DFT results

Ag migration by the interstitial mechanism in monoclinic ZrO2 [P21/c] (path: the lowest for long-range travel, charge +2) was studied in DFT-HSE06 (remark: not checked against measurements), where its migration barrier equals 2.66 eV. hydrogen replacing one silicon atom in the outermost layer of the (0001) surface of Ti5Si3 terminated by silicon and titanium (H at the side of the vacancy, vacancy formation included) was studied in rev-vdW-DF2 (remark: not fully relaxed; metastable, as the impurity lies lower away from the site), where its height of the hydrogen atom over the uppermost atoms of the pristine surface equals -0.60 Å, its H offset from the lattice site equals 0.95 Å, its nearest-neighbor H–Ti distance equals 1.94 Å, its atoms-in-molecules (AIM) charge of hydrogen equals -0.71 e and its largest host-lattice atomic displacement u_max equals 0.50 Å. wurtzite ZnO:Y with 4.17% cation-site substitution and 2.08% of cation sites vacant for charge compensation (zero external stress, random alloy modelled by one Zn45Y2O48 SQS, no domain walls) was studied in DFT (LDA) (remark: the same calculation in r2SCAN+rVV10 missed its lab check), where its piezoelectric charge constant d33 equals 12.1 pm/V, its piezoelectric charge constant d31 equals -5.8 pm/V, its piezoelectric charge constant d15 equals -12.7 pm/V and its effective piezoelectric coefficient d33,f of a clamped film along c equals 6.33 pm/V. Within DFT-r2SCAN, Re dissolved in AlSc [Pm-3m, cubic] (rich limits from the elemental reference phases or the onset of spontaneous vacancy formation, neglecting secondary compound phases) (remark: this method missed its lab check; this route is in doubt) is found to have an equilibrium activation energy for diffusion by the Sc vacancy mechanism, relative to its most stable site (Sc-rich limit) of 5.47 eV and an equilibrium activation energy Q for diffusion via Sc vacancies in the Al-rich limit, measured from its lowest-energy site of 2.52 eV. Within DFT-HSE06, the Al adatom at the Se surface of suspended single-layer Janus 2H-WSSe is found to have a favoured charge state q for E_F in the middle of the gap of 1 e, a highest stable charge state of 1 e and a most negative stable charge state of 0.00 e. Within r2SCAN+rVV10 on rev-vdW-DF2 geometries, an ordered monolayer of the phosphonic acid C11H25O3P (R-PO(OH)2 → RPO3H* + H*, R = undecyl, H* on a surface anion) on bare AlN(10-10) surface (Γ = 2.59 molecules nm⁻², 2/cell) (remark: not checked against measurements; protons moved, so the layer isn't quite the equation's product) is found to have a SAM formation energy per molecule vs the unfunctionalized surface and gas-phase precursor (negative if exothermic) of -7.50 eV. Zn-doped GaSb (F-43m, 5.5×10²⁰ cm⁻³, 3.12% of Ga sites substituted) (periodically arranged neutral impurities, cell dimensions from r2SCAN+rVV10 for the undoped crystal, no spin-orbit interaction) was studied in TASK on r2SCAN geometries (remark: not checked against measurements), where its Fermi-surface band velocity as a fraction of the undoped band's, corrected for folding by the dopant superlattice equals 0.99, its unfolded spectral weight at the Fermi wave vector k_F equals 97 %, its Zn-derived fraction of the band at the Fermi level E_F equals 1.4 % and its projected weight of the undoped band on the atom to be replaced, at the Fermi surface equals 0.7 %. Within RPBE//r2SCAN+rVV10, the reaction ZnEt2 → ZnEt* + Et* (dissociative adsorption) on 2D h-BN (one layer) (cell area 1.35 nm²) (remark: not checked against measurements) is found to have an E_ads before reaction (negative = bound) of 0.34 eV and a final-state energy referenced to the separated reactants of 1.99 eV. the dissociation of adsorbed MoO2Br2 into adsorbed MoO2Br and Br on H-precovered Mo(321) (10.8 H atoms per nm²) (supercell area of 1.11 nm²) was studied in r2SCAN+rVV10//rev-vdW-DF2 (remark: the same calculation in rev-vdW-DF2 missed its lab check on clean surfaces' barriers; the layer rearranges into a higher form than its reference, and a lower one may exist; the clean surface's value is doubtful), where its TS energy shift, covered minus clean surface, gas-referenced equals 1.59 eV. Within optB88-vdW on rev-vdW-DF2 geometries, an ordered monolayer of the amine C18H39N (R-NH2 → RNH2*, R = octadecyl) on clean β-Mo2N(001) (remark: this kind of calculation missed its lab check; r2SCAN+rVV10's magnetism here may be an artefact) is found to have a surface density that minimises the energy per molecule, of the two values 3.69 and 5.54 of 3.69 molecules/nm². The band of the symmetric C-H stretch of CH3 bonded to C (2 modes per cell) at the reacting site before the step ZnEt* → Zn* + Et* (earlier: ZnEt2 dissociates at its bond to Et) on bare Ru(0001) (1.0 nm² cell) was studied in DFT-PBEsol (remark: such values missed their lab check in r2SCAN+rVV10), where its ω_harm (intensity-weighted mean) equals 2922 cm-1. A C atom (bonded to 2 C and N) of intact adsorbed aniline on bare β-Ga2O3 (010) surface (adsorbed at an areal density of 0.73/nm²) was studied in r2SCAN on r2SCAN+rVV10 geometries (remark: the surface is metastable, as it has a lower form), where its net Bader charge of the carbon atom in the ground state equals 0.28 e, its C Bader charge (core-hole state, incl. hole charge) equals -0.87 e and its ΔN_Bader of the adsorbate (core-hole state minus ground state, overestimates charge transfer) equals 0.21. Within DFT-HSE06, Ga on Al's site next to Si on Al's site in θ-Al2O3 [C2/m] (charge 0, spin 1/2, on the Al site with 4 O at a mean 1.77 Å and the Al site with 4 O at a mean 1.77 Å, about C1 symmetry, nucleus: O with 2 Al at 1.82 to 1.83 Å and 1 Ga at 1.84 Å, 3.34 Å from the atom with the most spin) (remark: this charge is never the stable one) is found to have a ¹⁷O A-tensor eigenvalue of smallest magnitude of -77.3 MHz, a principal component of A(¹⁷O) with the second-largest magnitude of -77.6 MHz, an oxygen-17 hyperfine interaction tensor eigenvalue farthest from zero of -103 MHz and a core-polarization contribution to the ¹⁷O isotropic hyperfine coupling constant of 5.64 MHz. The ligand transfer Cl* + Hhfac → hfac* + HCl, which hands hfac to the added Co atom (originally bonded to 4 Cl) on CoCl2(10-14) with one added CoCl2 unit (1.49 nm² cell) was studied in HSE06-D3(BJ)//r2SCAN+rVV10 (remark: r2SCAN+rVV10 missed its lab check on barriers; a higher saddle may lie on the way), where its activation barrier relative to the adsorbed state equals 0.61 eV, its energy of the TS referenced to the separated reactants equals -0.34 eV, its barrier for the reverse step, starting from the adsorbed products equals 0.41 eV and its E_a,overall (largest rise from any state to a later one, incl. desorption) equals 0.61 eV. An O atom (neighbours Ga at 1.87 Å (which has 3 O), Ga at 1.89 Å (5 O), In at 2.03 Å (5 O); 2.7 Å from the defect) at an O vacancy holding two H (charge 0; as two H on metals; the missing O was bonded to 3 Ga; nearest metals Ga at 1.9 Å, Ga at 1.9 Å, Ga at 2.1 Å, Ga at 3.1 Å and Ga at 3.6 Å) in a-In-Ga-O (cation ratio In:Ga = 1:5) was studied in LAK ΔSCF on r2SCAN geometries (remark: not checked against measurements; a learned potential made the glass), where its O 1s chemical shift in binding energy, referenced to the average of all O sites in the defect-free film equals -0.42 eV. One impact of a neutral 50 eV Ar atom on hydroxylated monoclinic HfO2(001), with 7.6 bridging OH per nm², after adding 7.6 HF per nm² (incident along the normal, aimed at a point 0.1 Å from the highest Hf atom, on a line that passes 0.70 Å from F at the top and 1.99 Å from H at the top, slab at 0 K) was studied in RPBE on r2SCAN geometries (remark: not checked against measurements; a longer run might end differently; an atom too slow to escape was removed all the same; one trajectory, not a mean), where its residual energy change ΔE (relaxed slab and departed species at rest minus unperturbed slab and free projectile) equals 1.90 eV. Within r2SCAN ΔSCF on r2SCAN+rVV10 geometries, a surface Pt atom (bonded to 9 Pt, and to Cl of the adsorbate; level with the adsorbate-free surface's top heavy atom; one of 4 alike) beside the adsorbed product of the step AlCl3 → AlCl2* + Cl* on clean Pt(111) (adsorbed at an areal density of 0.94/nm²) (remark: its lab check passed, but had no case like this; the program warned about the relaxation's electronic state; the product may have lower forms) is found to have a Pt 4f7/2 core-level binding energy relative to E_F (calibrated against one experimental peak) of 70.95 eV, a binding energy offset of the platinum 4f7/2 photoemission peak from the substrate's own peak of -0.11 eV, a Pt 4f7/2 BE shift from the substrate line (initial-state part only) of -0.23 eV and a Pt 4f7/2 core-level shift from the substrate line (final-state part only) of 0.12 eV. an extra Sb atom in amorphous Ru37Ta37N26 (relaxed from the largest voids, mean over sites) was studied in DFT-r2SCAN (remark: a learned potential made the glass), where its QTAIM charge of Sb at the equilibrium position equals -0.29 e, its Bader atomic volume of Sb in the relaxed resting position equals 22.2 Å3, its magnetic moment of Sb at its equilibrium site equals 0 μB and its shortest Sb–X distance (X = any atom), relaxed geometry equals 2.64 Å. Within rev-vdW-DF2, an ordered monolayer of the alcohol C4H10O (R-OH → RO* + ½ H2, R = butyl) on bare Ag(111) (5.56 molecules per nm², 2 per cell) (remark: not checked against measurements) is found to have a SAM formation energy per molecule vs the unfunctionalized surface and gas-phase precursor (negative if exothermic) of 0.01 eV, an area-normalized reaction energy with respect to the uncoated substrate and the vapor (negative values favorable) of 0.1 eV/nm² and a work function of the bare surface of 4.77 eV. An In atom (with a share of the trapped electrons; neighbours O at 2.18, 2.18, 2.18 and 2.21 Å; nearest metal In at 2.82 Å; 1.88 Å from the defect) at an O vacancy with one H 2.6 Å away (charge -1; as H on metal; the missing O was bonded to 2 In and 1 Ga; the metals nearest to the vacant site are In at 1.4 Å, In at 1.9 Å, Ga at 2.2 Å, In at 3.4 Å and In at 3.4 Å) in a-In-Ga-O (cation ratio In:Ga = 2:1) was studied in r2SCAN ΔSCF (remark: not checked against measurements; a learned potential made the glass; metals trap two of the electrons, and in HSE06 such forms are almost never as stable as charge +1; without the cell's charged background, about 0.2 eV higher per unit of positive charge), where its In 3d chemical shift in binding energy, referenced to the average of all In sites in the defect-free film equals -0.23 eV. W(cyclo[CCHCHCHCHCH]) adsorbed on Si-terminated tetragonal WSi2(112) precovered with 14.5 Si per nm² (1.24 nm² cell) was studied in rev-vdW-DF2 (remark: the surface itself rearranges; the layer rearranges into a higher form than its reference, and a lower one may exist; the search may have missed a lower arrangement of the layer), where its nearest surface Si distance from adsorbate W equals 2.52 Å, its nearest surface Si distance from adsorbate C equals 1.93 Å, its longest W-C bond length in the adsorbate equals 2.36 Å and its maximum C–C bond distance in the adsorbate equals 1.45 Å. Within r2SCAN+rVV10, ferroelectric orthorhombic (Pca2_1) Hf0.5Zr0.5O2(001) sandwiched between RuAl(110) electrodes under short-circuit conditions (8 cation planes thick, ordered alloy, CsCl-type RuAl strained to fit the film, abrupt single-domain model, polarization counted from cubic fluorite, with 1/2 O added and 1/2 H added for each outermost cation at its top interface, polarized toward the top interface, at the interface that the polarization points toward) (remark: not checked against measurements) is found to have a surface density of contacts between the film's Hf and the electrode's Ru of 7.6 per nm², a min. contact length (film Hf to electrode Ru) of 2.95 Å, an average Hf–Ru contact length (Hf in the film, Ru in the electrode) of 3.33 Å, a surface density of contacts between the film's Hf and the electrode's Al of 6.3 per nm², a min. contact length (film Hf to electrode Al) of 3.06 Å and an average Hf–Al contact length (Hf in the film, Al in the electrode) of 3.23 Å. An O atom (bonded to 2 In and 1 Zn at 1.89 to 2.20 Å) in a-InGaZnO (In:Ga:Zn = 2:3:1) (quenched structure 3, no defects) was studied in HSE06 on r2SCAN geometries (remark: such values missed their lab check; a learned potential made the glass), where its ¹⁷O quadrupole coupling constant (C_Q) equals 7.09 MHz. Within r2SCAN+rVV10, perovskite BaZrO3 with 2 Hf for Zr in 8 formula units (one quasi-random cell, stress-free, space group Cmcm) (remark: not checked against measurements; its symmetry isn't settled) is found to have a maximum O displacement from the ideal position of 0.04 Å. Within DD-PBE0, amorphous indium tungsten oxide (In:W = 5:1 in atomic ratio) with interstitial hydrogen (electron chemical potential at the CBM, ½H2 as the reservoir) (remark: a learned potential made the glass; not checked against measurements; single trapped electrons weren't searched, and may be lower in hybrids) is found to have a spread (σ) between samples of the formation energy at the lowest-energy site, charge state +1 of 0.15 eV and a standard deviation among samples of the energy of formation at the energetically most favourable site for charge -1, considering only hydridic H at charge -1 of 0.05 eV. Within PBEsol on r2SCAN geometries, Ti diffusion by exchange with a vacancy in molybdenum monocarbide (MoC) [P-6m2, hexagonal] (substituting for Mo, as a complex with a vacant Mo site) (remark: not checked against measurements; activation energies built on it missed their lab check) is found to have an in-plane migration barrier, (001) plane of 3.14 eV, an upper limit on the migration energy for diffusion in all three dimensions of 3.42 eV and a highest saddle-point energy for solute jumps, relative to the most stable solute–vacancy pair of 1.84 eV. Within RPBE//r2SCAN+rVV10, the etch step F2(g) → F (on a further Ge and a further Si) + F (on the site's neighbour Si), with the surface's Ge-Si parted (the first reaction of F2 near the Ge-Si back bond of (*Ge)(*Si)(*SiF)GeF) on (2×1) Si0.5Ge0.5(100) with one fluorine atom chemisorbed on each atom of the surface dimers (at a site with one Ge that starts bonded to F at 1.75, Si at 2.40, Si at 2.47 and Ge at 2.44 Å, 1.22 nm² cell) (remark: not checked against measurements; one random arrangement of the alloy) is found to have an E_ads of the reactant (negative if bound) of 0.19 eV and a relative energy of the product (separated reactants = 0) of -5.76 eV. A Zn atom (bonded to 4 O; 3.18 Å from the defect) at interstitial H (charge -1; as a hydroxyl; nearest metals Zn at 2.5 Å, Zn at 2.6 Å, Zn at 2.7 Å, Zn at 2.8 Å and Zn at 2.9 Å) in amorphous In-Zn oxide (In:Zn = 1:2) was studied in HSE06 on r2SCAN geometries (remark: such values missed their lab check; a learned potential made the glass; it may ionize in a larger cell; metals trap two of the electrons, and in HSE06 such forms are almost never as stable as charge +1; includes a lasting rearrangement of the glass), where its ⁶⁷Zn quadrupole coupling constant (C_Q) equals -3.9 MHz. Within DD-r2SCAN, the O vacancy in rutile stannic oxide (total magnetization (μB): 1 for q = +1, 0 for q = 0) (remark: from an extrapolated curve; such barriers missed their lab check, and real ones can be far lower) is found to have a classical e⁻ capture barrier (CCD curve crossing, q_initial = +1) of 0.00 eV. Within DFT-r2SCAN, Mg on Hf's site next to W on Hf's site in HfZrO4 [Pc] (polar orthorhombic phase, Hf and Zr in alternate (001) planes, charge 0) (remark: such values missed their lab check) is found to have an O 1s BE shift vs. defect-free bulk in the initial-state approximation (single atom 3.9 Å from the defect centre, higher-valued of 2 environments at this distance) of 0.22 eV and an initial-state O 1s core-level shift ΔE_B with respect to the perfect crystal for the atom at 4.1 Å from the defect centre of -0.39 eV. Within rev-vdW-DF2, the reaction MoOCl4* + Si* → MoOCl3* + SiCl* on Si-terminated Mo3Si(110) precovered with 8.9 Si per nm² (supercell area of 1.35 nm²) (remark: this method missed its lab check on clean surfaces' barriers; an adsorbed state may be short-lived; it may split as it lands; only an estimate, as no saddle converged) is found to have a transition-state energy relative to the separately adsorbed reactants of 0.06 eV. Within HSE06 on r2SCAN+rVV10 geometries, polar orthorhombic (Pca21) HfO2 with S on 1.56% of the anion sites (stress-free, Hf32O63S cell, lowest unconstrained path found for polarization reversal in 32 formula units) is found to have a calculated VBM–CBM gap (at the transition state) of 5.00 eV.